Simulation summary

At the r²SCAN level, a $\mathrm{F_{O}}$-$\mathrm{H_{i}}$ pair in HfZrO$_{4}$ [Pc, #7] (polar orthorhombic phase, Hf and Zr in alternate (001) planes, charge -2, at a 3-fold site of O, C1 symmetry, local vibrational mode: the 3rd highest of 3) shows a mode kinetic energy fraction on the defect H of 0.80, a fraction of the mode's kinetic energy on one O atom 2.35 Å from the defect H atom of 0.04 and a fraction of the mode's kinetic energy on one O atom 2.10 Å from the defect H atom of 0.03.